First-principles data

Task: estimate the DFT (r2SCAN) result for ordered GaP0.75As0.25 [Amm2, orthorhombic] (remark: doubtful).
Answer: mean electron effective mass 0.24 m_e

Q: What does rev-vdW-DF2 give for GaAlO3 [Cm, monoclinic] (+3% strain applied along the [001] axis)?
A: The mean electron effective mass is 0.31 m_e.

Task: estimate the DFT (r2SCAN) result for RbSbF6 (rubidium hexafluoroantimonate) [R-3, rhombohedral].
Answer: mean electron effective mass 0.82 m_e

Q: What does DFT-PBEsol give for Y6MoO12 [R-3] (remark: doubtful)?
A: The mean electron effective mass is 3.39 m_e.

Q: What does DFT-PBEsol give for Rb2PbO3 [Cmcm, orthorhombic]?
A: The mean electron effective mass is 0.42 m_e.

Q: What does DFT-PBE give for an ultrathin sheet of P2Se3 (diphosphorus triselenide) (in-plane uniaxial ε = +1%, ⊥ shortest lattice translation) (remark: doubtful: it relaxed to a cell whose proportions differ from the given one's by over 8%)?
A: The mean electron effective mass is 1.24 m_e.

Q: What does DFT-PBE give for ordered Mg0.5Zn0.5SiN2 [Pc, monoclinic] ((001) in-plane biaxial strain of -1%)?
A: The mean electron effective mass is 0.35 m_e.

Task: estimate the DFT-PBEsol result for InGaBN3 [P3m1, trigonal].
Answer: mean electron effective mass 0.18 m_e

Task: estimate the mBJ result for ordered Ga0.125Al0.875N [P3m1, trigonal].
Answer: mean electron effective mass 0.37 m_e

Q: What does DFT-PBEsol give for ZnIn2Te4 [I-4] (at 1.5 GPa) (remark: doubtful)?
A: The mean electron effective mass is 0.09 m_e.

Task: estimate the DFT (r2SCAN) result for YSc2Ga2N5 [R3m, rhombohedral].
Answer: mean electron effective mass 0.35 m_e

Task: estimate the PBE+D3(BJ) result for HfZrSnSe6 [P3m1, trigonal] (remark: doubtful: the gap is so narrow that the bands may be inverted).
Answer: mean electron effective mass 0.41 m_e

Task: estimate the DFT-PBEsol result for rock salt sodium bromide ((001) in-plane biaxial strain of -1.2%).
Answer: mean electron effective mass 0.31 m_e

Q: What does rev-vdW-DF2 give for CdPbO2 [P4mm, tetragonal]?
A: The mean electron effective mass is 0.43 m_e.

Task: estimate the PBE+D3(BJ) result for SnCO4 [Cc, monoclinic].
Answer: mean electron effective mass 0.60 m_e

Task: estimate the DFT-PBEsol result for Sc2O2Se [I4/mmm].
Answer: mean electron effective mass 2.92 m_e

Q: What does LAK give for ordered BaTi0.5Zr0.5O3 [P4/mmm, tetragonal] (ε = +2% along [100], all other strain components zero)?
A: The mean electron effective mass is 0.71 m_e.

Task: estimate the DFT (r2SCAN) result for Ga3AlIn2N6 [P31m] (+3% uniaxial strain along [1-100]).
Answer: mean electron effective mass 0.15 m_e

Task: estimate the PBE+D3(BJ) result for ordered In0.25Ga0.75Se0.75S0.25 [P3m1, trigonal].
Answer: mean electron effective mass 0.12 m_e

Q: What does DFT (LDA) give for cubic rubidium tribromoplumbate [Pm-3m, cubic]?
A: The mean electron effective mass is 0.18 m_e.

Q: What does r2SCAN+rVV10 give for LaGd3S6 [P3m1, trigonal]?
A: The mean electron effective mass is 0.56 m_e.

Task: estimate the DFT-PBE result for ordered Zr0.5Ti0.5O2 [P2/c, monoclinic] ((010) in-plane biaxial strain of +2%).
Answer: mean electron effective mass 0.77 m_e

Q: What does DFT (r2SCAN) give for Sr2AlNbO6 [P4/mmm] (-1% biaxial strain in the (100) plane) (remark: doubtful)?
A: The mean electron effective mass is 0.43 m_e.

Q: What does DFT-PBEsol give for ordered Ba0.5Ca0.5HfO3 [P4/mmm, tetragonal]?
A: The mean electron effective mass is 0.47 m_e.